First-principles data

Calculations on a F-on-O substitution neighboring a N-on-O substitution in zircon-type hafnium(IV) silicate (ground-state configuration in each charge state) with hybrid DFT (HSE06) (remark: the supercell may bias an open shell's anisotropy; not checked against measurements) yield a ∂E^f/∂ε_biax, (001) plane, tensile ε > 0, q = +1, EF = VBM of -70 meV/%, a minimum ∂E_form/∂ε over orientations, uniaxial tension along [100] with lateral relaxation, charge state +1, Fermi level at Ev of -95 meV/% and an upper limit over orientations of the formation energy vs. tensile strain slope, uniaxial stress along [100], charge +1, Fermi energy at the valence band edge of 27 meV/%.